{"compound": "diamond-cubic Ge", "space_group": "Fd3̄m", "system": "interstitial Ta (Taᵢ)", "method": "r2SCAN with HSE06 band edges", "remark": "an unsure finite-size correction; a lower state may be missing; unreliable, as a larger cell changes the relaxation energy greatly; this method missed its lab check on levels", "lattice reorganization energy λ (h⁺ capture, initial q = 0) [eV]": 0.20}
{"compound": "third transition state in the aqueous cleavage of the Si-N bond of Si(OSiH3)(NH2)2-NHSiH3 (a cluster model of silicon oxynitride) by H2F3⁻", "system": "3 further explicit waters, etchant at 1 mol/L, associative path; at this point: Si-F forms", "method": "B3LYP-D4/C-PCM", "Si–N_LG distance (LG: leaving group) [Å]": 1.735, "imaginary frequency (absolute value) [cm⁻¹]": 120, "internuclear distance of the nascent Si–F bond [Å]": 2.661, "∠(incoming group···central atom–leaving group) [°]": 86}
{"compound": "zincblende ZnSe", "space_group": "F4̄3m", "system": "As substitutional on Se (As_Se), total magnetic moment 1 μB for q = 0 and 0 μB for q = -1", "method": "DD-r2SCAN", "remark": "the carrier changes its orbital on the way; such barriers missed their lab check, and real ones can be far lower", "height of the crossing point above the initial-state minimum in the configuration coordinate diagram, electron capture at q = 0 [eV]": 0.89, "Marcus barrier for electron capture in charge state 0 [eV]": 1.80, "Eb (Marcus), hole capture, q = -1 [eV]": 0.06}
{"compound": "amorphous In-Ga-Zn-O (In:Ga:Zn = 1:2:1)", "system": "In atom (with a share of the trapped electrons; neighbours O at 2.11, 2.22 and 2.59 Å; nearest metal Zn at 2.64 Å; 3.1 Å from the defect) at interstitial H (charge -1; as a hydroxyl; nearest metals In at 2.6 Å, In at 2.6 Å, Ga at 2.7 Å, Ga at 2.8 Å and Ga at 3.0 Å)", "method": "r2SCAN", "remark": "a learned potential made the glass; metals trap two of the electrons, and in HSE06 such forms are almost never as stable as charge +1; includes a lasting rearrangement of the glass", "s-electron gain inside the atomic sphere vs. the same atom with no defect": 0.31}
{"compound": "diamond cubic Si", "space_group": "Fd3̄m", "system": "Si–Pt defect pair (Siᵢ–Pt_Si), total magnetic moment 1 μB for q = +1 and 0 μB for q = 0", "method": "HSE06 + one-dimensional multiphonon theory", "remark": "it has rearranged away from the named sites; from an extrapolated curve; such values missed their lab check badly, and real capture can be far faster", "σp (direct multiphonon, 300 K, q = 0) [cm²]": 2.1e-14, "σp (direct multiphonon, 450 K, q = 0) [cm²]": 1.6e-14, "Cp (300 K, direct multiphonon capture, defect charge q = 0 before capture) [cm³/s]": 3.2e-07, "thermal activation energy of σp near 300 K, hole capture by the defect in charge state 0 [eV]": -0.02}
{"compound": "α-cristobalite SiO₂(101) with a single-silanol density of 4.9 nm⁻²", "system": "band of the torsion of OH bonded to Si (one mode per cell) at the reacting site after the step O-HfI3* + H → O-HfI2* + HI (earlier: HfI4 binds at O-H and loses I as HI), 1.6 nm² supercell", "method": "rev-vdW-DF2", "remark": "such values missed their lab check in r2SCAN+rVV10; the product may have lower forms", "harmonic vibrational frequency [cm⁻¹]": 427}
{"compound": "W replacing Ni at a (011) twin boundary in NiSi (MnP-type)", "system": "solute coverage of 3.01 nm⁻²", "method": "LAK + Landauer transport", "remark": "the same calculation in r2SCAN missed its lab check on pure metals' clean boundaries; may not be converged", "excess specific resistance relative to the clean boundary [fΩ m²]": 0.39, "RA [fΩ m²]": 2.27, "average reflection probability R [%]": 56.0, "areal Landauer conductance [×10¹⁵ S/m²]": 0.2464}
{"compound": "amorphous In₂O₃", "system": "In atom (bonded to 6 O; 2.73 Å from the defect) (the higher in coupling of 2 such) at interstitial H (charge -1; as a hydroxyl; nearest metals In at 2.6 Å, In at 2.7 Å, In at 2.7 Å, In at 2.7 Å and In at 2.9 Å)", "method": "HSE06 on r2SCAN geometries", "remark": "such values missed their lab check, which had only other elements; a learned potential made the glass; it may ionize in a larger cell; metals trap two of the electrons, and in HSE06 such forms are almost never as stable as charge +1", "C_Q (e²qQ/h) of ¹¹⁵In [MHz]": 205}
{"compound": "the aqueous cleavage of the Sc-O bond of ScF2(H2O)-OSc(OH)2(H2O) (a cluster model of Sc2O3) by HF with H3O⁺", "system": "3 further explicit waters, etchant at 1 mol/L, its parts already together, a path on which the metal first binds the new group", "method": "ωB97M-V/C-PCM//B3LYP-D4", "remark": "this method missed its lab check; includes the metal's uptake of water; the metal may hold too few waters; forms with a further bridge, which can be much lower, were left out", "G(reactant complex) − G(separated reactants) at 25 °C [kJ/mol]": -203.4}
{"compound": "first transition state in the aqueous cleavage of the Ge-Ge bond of Ge(OGeH3)3-GeH3 (a cluster model of germanium under its native oxide) by F⁻", "system": "3 further explicit waters, etchant at 1 mol/L, associative path; at this point: Ge-F forms", "method": "B3LYP-D4/C-PCM", "Ge-Ge bond distance (bond to the leaving group) [Å]": 2.421, "imaginary frequency (absolute value) [cm⁻¹]": 46, "internuclear distance of the nascent Ge–F bond [Å]": 2.460, "∠(incoming group···central atom–leaving group) [°]": 74}
{"compound": "single W adatom on bare WC(0001), ending in W", "method": "r2SCAN+rVV10", "nearest W neighbor distance in the transition-state geometry of the most favorable hop [Å]": 2.43, "adatom z coordinate at the saddle point of the easiest hop, with the clean surface's topmost atom at z = 0 [Å]": 1.90, "QTAIM (Bader) charge at the saddle point of the lowest-barrier hop [e]": -0.27, "unsigned Hirshfeld spin moment of the adatom in the transition state for the easiest hop [μB]": 0.00}
{"compound": "H-terminated Si₀.₇₅Ge₀.₂₅(001)-(2×1) apart from the reaction site", "system": "reaction Ge2H6(g) → GeH3* + GeH3* (dissociative adsorption) at the two atoms of one dimer (bare Si and bare Si), surface cell area 2.41 nm²", "method": "transition-state theory on HSE06-D3(BJ)//r2SCAN+rVV10", "remark": "r2SCAN+rVV10 missed its lab check on barriers; a lower path may exist; a structure isn't fully relaxed; one random arrangement of the alloy", "log10 of the reaction rate per free site in s⁻¹ from the gas at 1 Torr and 400 °C": 0.6, "log10 of the reaction rate per free site in s⁻¹ from the gas at 1 Torr and 600 °C": 1.1, "log10 of the reaction rate per free site in s⁻¹ from the gas at 1 Torr and 800 °C": 1.4, "log10 of the reaction rate per free site in s⁻¹ from the gas at 1 Torr and 1000 °C": 1.7, "log10 k (s⁻¹) for barrier crossing from the adsorbed state, 400 °C": 6.7, "log10 k (s⁻¹) for barrier crossing from the adsorbed state, 600 °C": 8.2}
{"compound": "sapphire (Al₂O₃)", "system": "Tc substitutional on Al (Tc_Al), charge +1, spin 3/2, about C3 symmetry, nucleus: Al with 6 O at 1.82 to 2.05 Å, 2.72 Å from the atom with the most spin", "method": "DD-PBE0 on HSE06 geometries", "remark": "the isotropic part lacks core polarization", "a_iso(²⁷Al) [MHz]": 0.09, "²⁷Al anisotropic hyperfine constant b (A∥ = a + 2b) [MHz]": 0.76}
{"compound": "In at the coincidence interface of Cu(111) with Al-terminated wurtzite AlN(0001)", "system": "one solute atom per 0.72 nm², matched at 13:9 surface cells, rotated by 13.9°, AlN strained by -2.2% and -2.2%", "method": "r2SCAN", "remark": "not checked against measurements; an idealized interface, with no sites tried inside the AlN", "minimum segregation energy over all sites, relative to a substitutional site in bulk Cu (negative if bound) [eV]": -0.23}
{"compound": "interstitial H in amorphous Ga-Sn-Zn-O with an Ga:Sn:Zn atomic ratio of 1:2:4", "system": "q = -1, H–Zn = 1.76 Å, H–Sn = 1.77 Å, nearest O at 2.50 Å from H", "method": "r2SCAN", "remark": "a learned potential made the glass; this method's wavenumbers just missed their lab check", "maximum harmonic vibrational wavenumber of H [cm⁻¹]": 1812, "Bader atomic charge of H [e]": -0.41}
{"compound": "Al", "space_group": "Fm3̄m", "system": "substitutional Na atom (Na_Al)", "method": "r2SCAN", "remark": "not checked against measurements", "Na defect formation energy (reference: elemental bulk Na) [eV]": 1.11}